Calculated properties

NiSb₂O₄ (P4₂/mbc, no. 135), Bi-for-Sb substitution, 1/8 substitution by DFT-PBEsol (remark: not the ground state) -> total spin magnetic moment of the cell 7.999 μ_B, maximum atom-resolved spin moment 1.523 μ_B